First-principles data

The (001) facet of intermetallic V<sub>2</sub>Al<sub>3</sub> in P4<sub>1</sub>32 (d<sub>slab</sub> = 8.3 Å) was studied in LDA, where its E<sub>vac</sub> − E<sub>F</sub> equals 4.11 eV. Within r2SCAN, the (110) facet of intermetallic Zr<sub>5</sub>Mo in P4/mmm (d<sub>slab</sub> = 4.7 Å) is found to have an E<sub>vac</sub> − E<sub>F</sub> of 4.00 eV. Within TASK, the (100) facet of intermetallic Au<sub>3</sub>Ag<sub>2</sub>Sn<sub>2</sub> in C2/m (d<sub>slab</sub> = 9.9 Å) is found to have an E<sub>vac</sub> − E<sub>F</sub> of 4.04 eV. The (100) facet of calcium titanium iridium germanide CaTiIr<sub>2</sub>Ge in I-4m2 (d<sub>slab</sub> = 6.0 Å) was studied in HSE06, where its E<sub>vac</sub> − E<sub>F</sub> equals 3.69 eV. The (10-10) facet of intermetallic Zr<sub>2</sub>PdAl<sub>3</sub> in P6<sub>3</sub>/mmc (d<sub>slab</sub> = 4.6 Å) was studied in HSEsol+SOC, where its E<sub>vac</sub> − E<sub>F</sub> equals 3.84 eV. Within HISS, the (101) facet of copper gallium telluride CuGa<sub>2</sub>Te<sub>4</sub> in I-42m (d<sub>slab</sub> = 5.2 Å) is found to have an E<sub>vac</sub> − E<sub>F</sub> of 5.88 eV. The (101) surface of V5MnFe4 in P4/mmm (11.1 Å film) was studied in r2SCAN (remark: doubtful: this method may have relaxed the cell to another structure than the given one), where its E<sub>vac</sub> − E<sub>F</sub> equals 3.99 eV. The (101) facet of intermetallic Mg<sub>4</sub>ScZn<sub>5</sub> in P4/mmm (d<sub>slab</sub> = 12.8 Å) was studied in r2SCAN, where its E<sub>vac</sub> − E<sub>F</sub> equals 3.89 eV. The (010) facet of intermetallic YPtAl in Pnma (d<sub>slab</sub> = 6.6 Å) was studied in PBEsol, where its E<sub>vac</sub> − E<sub>F</sub> equals 3.97 eV. Within r2SCAN+rVV10, the (11-20) facet of intermetallic Hf<sub>2</sub>Ni<sub>3</sub>CuAl<sub>2</sub> in P3m1 (d<sub>slab</sub> = 8.2 Å) is found to have an E<sub>vac</sub> − E<sub>F</sub> of 4.47 eV. The (11-20) facet of intermetallic Sr<sub>6</sub>Pt<sub>2</sub>Au in P-31m (d<sub>slab</sub> = 11.1 Å) was studied in r2SCAN, where its E<sub>vac</sub> − E<sub>F</sub> equals 2.61 eV. The (100) facet of intermetallic V<sub>4</sub>Al<sub>3</sub> in I4/mmm (d<sub>slab</sub> = 6.2 Å) was studied in PBEsol, where its E<sub>vac</sub> − E<sub>F</sub> equals 3.63 eV. A sheet of Hf4ZrSTe9 in Cm (1 layer) was studied in rVV10, where its E<sub>vac</sub> − E<sub>F</sub> equals 4.92 eV. Within BEEF-vdW, the (101) facet of barium iridium arsenide BaIr<sub>2</sub>As<sub>2</sub> in I4/mmm (d<sub>slab</sub> = 15.4 Å) is found to have an E<sub>vac</sub> − E<sub>F</sub> of 3.96 eV. Within HSE06, the (110) facet of intermetallic YSc<sub>2</sub>Pd<sub>3</sub> in P4/mmm (d<sub>slab</sub> = 4.7 Å) is found to have an E<sub>vac</sub> − E<sub>F</sub> of 3.16 eV. The (11-20) facet of intermetallic PdAuNiSn<sub>2</sub> in P3m1 (d<sub>slab</sub> = 8.7 Å) was studied in PBEsol, where its E<sub>vac</sub> − E<sub>F</sub> equals 4.65 eV.